Computed values

Q: What does r2SCANh give for tetragonal CsF₅K₂Pd in P4/mbm?
A: The calculated largest energy gap near the Fermi level is 4.029 eV and the calculated energy gap between occupied and unoccupied states is 4.029 eV.

Task: estimate the SCAN result for neutral antisite As on the S sublattice (AsS) (next to 2 As and 1 In) in a sheet of AsInS₃ (20-atom simulation cell).
Answer: calculated largest energy gap near the Fermi level 1.227 eV and calculated energy gap between occupied and unoccupied states 0.000 eV

Task: estimate the PBEsol result for a neutral interstitial F atom (Fᵢ) in rhombohedral AlGa₂N₅Sc₂ in R3m (40-atom simulation cell) (remark: doubtful: the cell, or its vacuum, may be too small for this result).
Answer: calculated largest energy gap near the Fermi level 0.473 eV

Q: What does HSE06 give for a neutral interstitial O atom (Oᵢ) in tetragonal Al₃N₈Sc₅ in P4mm (32-atom simulation cell)?
A: The calculated largest energy gap near the Fermi level is 1.437 eV and the calculated energy gap between occupied and unoccupied states is 1.437 eV.